formula	symmetry	case	theory	remark	result
alpha-quartz SiO2	P3221	interstitial Pd, in the lowest form on its migration path	HSE	a rival form or path lies close; not checked against measurements	P$_{min}$ (q = 0), lowest principal value of the elastic dipole tensor P$_{ij}$ (P > 0 for expansion) 3.2 eV; intermediate principal elastic dipole component, charge 0 (sign convention: positive = expansive) 3.3 eV; elastic dipole tensor, max. principal value (q = 0, > 0 for expansion) 3.9 eV
NbCl$_5$ + SiHCl$_3$ → Nb(SiCl$_3$)Cl$_4$ + HCl silylation transition state in the gas phase	-	singlet PES	ωB97X-D3(BJ)	-	r(H–Cl) for the bond being formed 1.48 Å; forming-bond H-Cl Mayer BO 0.49
reaction Ni(tmeda)* → Ni* + tmeda* on Ni(111)	-	tmeda: tetramethylethylenediamine	r²SCAN+rVV10//rev-vdW-DF2	the same calculation in rev-vdW-DF2 missed its lab check; DFT didn't follow the whole path	activation barrier relative to the adsorbed reactant 1.61 eV
Si–Si bond scission by OH⁻ in water for the silicon model cluster SiH$_2$(OH)–Si(SiH$_3$)$_3$	-	3 extra explicit H2O, [etchant] = 1 M, associative pathway	ωB97M-V/SMD//B3LYP-D4	this method missed its lab check; the change with temperature is unreliable	Gibbs energy of activation at 80 °C taken as the largest increase from the reactants or any preceding minimum 61.2 kJ/mol; log10 of the Eyring rate constant per bond (s⁻¹) at 80 °C and 1 M etchant 3.8
electron ionization of gaseous Ru(CO)$_3$(NH$_3$) with neutral loss of Ru(CO)$_3$ to leave NH$_3$⁺ and 2 free electrons	-	-	ωB97M-V//ωB97X-D3(BJ)	not checked against measurements	thermodynamic threshold (T = 0 K) 11.50 eV
oxidation by CH3COOOH in aqueous solution of the Si–Ge bond in SiGe under native oxide (modeled as a Si(OSiH$_3$)$_2$(GeH$_3$)-GeH$_3$ cluster)	-	3 more waters included explicitly, 1 mol dm⁻³ etchant, oxidation proceeds stepwise	ωB97M-V/SMD//B3LYP-D4	this method missed its lab check	electronic energy of the entrance-channel complex relative to the separated-reactant asymptote -39.2 kJ/mol; relative electronic energy of TS1 (Si–O formation and H transfer, separated reactants set to zero) -2.6 kJ/mol; electronic energy of the intermediate (IM, adduct) relative to the separated-reactant asymptote -6.8 kJ/mol; electronic energy of the second transition state relative to the separated reactants (Ge-O forms, Si-Ge breaks, O-O breaks and 2 H transfers) 14.3 kJ/mol; electronic energy of the product complex relative to the isolated reactants -528.5 kJ/mol
Ti_Pt point defect in suspended monolayer 1T-PtSe$_2$	-	-	HSE	such sites, shapes and spins missed their lab check	total spin magnetisation (q = +1) 1 Bohr magnetons; nearest-neighbour Ti–Se distance in charge state +1 2.44 Å; Bader (QTAIM) charge of the Ti atom, q = +1 1.74 e; total spin magnetisation (q = 0) 0.0 Bohr magnetons; nearest-neighbour Ti–Se distance in charge state 0 2.48 Å; Bader (QTAIM) charge of the Ti atom, q = 0 1.79 e
CH$_2$CH_ads → CH$_2$C_ads + H_ads on aluminum-terminated theta-phase CuAl$_2$(001)	-	-	RPBE//rev-vdW-DF2	-	activation barrier relative to the adsorbed reactant 1.26 eV
SiH$_2$N(CH$_3$)$_2$* -> SiHN(CH$_3$)$_2$* + H* on δ-Ni$_2$Si(100) with Ni termination, in the b < a < c setting	-	-	optB88-vdW//rev-vdW-DF2	the same calculation in rev-vdW-DF2 missed its lab check	activation barrier relative to the adsorbed reactant 0.27 eV
Cl substituting for Si at the coincidence interface of Si-terminated CoSi2(111) with N-terminated wurtzite AlN(000-1)	-	solute at its lowest-energy site, one per 1.10 nm², with AlN strained 0.7% and 0.7% to fit a 9:13 surface-cell match at 13.9° rotation	r²SCAN	an idealized interface, with no sites tried inside the AlN; may not be fully relaxed	distance between the chlorine solute and its closest silicon neighbor 2.22 Å; distance between the chlorine solute and its closest cobalt neighbor 2.22 Å; distance between the chlorine solute and its closest aluminum neighbor 2.94 Å; distance between the chlorine solute and its closest nitrogen neighbor 2.99 Å; Bader charge on the Cl solute atom -0.76 e; atomic volume of the Cl solute (Voronoi) 16.2 Å3
the reaction cyclo[CCHCH(O)CH2CH2CH]* → cyclo[CCCH2CH2CH(O)CH]* + H* on W(110)	-	-	optB88-vdW//rev-vdW-DF2	not checked against measurements	reaction energy at infinite separation of the adsorbed species -0.86 eV
amorphous Ga-Zn-O with Ga:Zn = 2:1	-	metal with a share of the trapped electrons at an O vacancy holding one H (charge -1; with two electrons trapped on metals)	r²SCAN	such values missed their lab check; a learned potential made the glass; some sites include a lasting rearrangement of the glass; most sites are probably less stable than at charge +1	⁷¹Ga nuclear quadrupole coupling constant C_Q (mean absolute value, 11 sites with Ga in that position) 22.9 MHz; absolute ⁷¹Ga C_Q (lowest of 11 sites where that metal is Ga) 11.5 MHz; maximum absolute ⁷¹Ga quadrupolar coupling constant C_Q among 11 sites where that atom is Ga 32.2 MHz; site-to-site variation (1σ) in the magnitude of the ⁷¹Ga nuclear quadrupole coupling constant C_Q among 11 gallium sites 6.6 MHz
the gas-phase dissociative ionization e⁻ + InMe2(NH2) → InMe(NH2)⁺ + CH3 + 2 e⁻	-	-	B2GP-PLYP-D3(BJ)//ωB97X-D3(BJ)	not checked against measurements	thermodynamic threshold (T = 0 K) 8.87 eV
electron-impact ion-pair formation from gas-phase MoO$_2$Cl(OH) giving MoO$_2$(OH)⁺ and Cl⁻	-	-	B2GP-PLYP-D3(BJ)//ωB97X-D3(BJ)	not checked against measurements	thermodynamic threshold (T = 0 K) 9.60 eV
complex of one oxygen vacancy and 2 hydrogen atoms near the a-Al$_2$O$_3$/a-InGaZn$_4$O$_7$ interface	-	6.4 Å into the a-InGaZn$_4$O$_7$ from interface 1	HISS	one site in one model; a metastable level in HSE06; the passivant doesn't stay bonded at the defect; a nearby site is lower; a lower state of another sort isn't counted; includes a wider rearrangement of the stack; the same calculation in HSE06 missed its lab check	defect level (+3/+2) above E$_V$ of a-InGaZn$_4$O$_7$ 1.70 eV
SiMe3F adsorbed on bare α-Al2O3(0001)	-	coverage 0.73 per nm², reacted: split into SiC2H6F (on Al and O) and CH3 (on Al), 1 Si-C bond opened	ωB97M-V//r²SCAN+rVV10	not checked against measurements; other products may be lower	reactive adsorption energy relative to the gas-phase molecule (negative = exothermic) -1.71 eV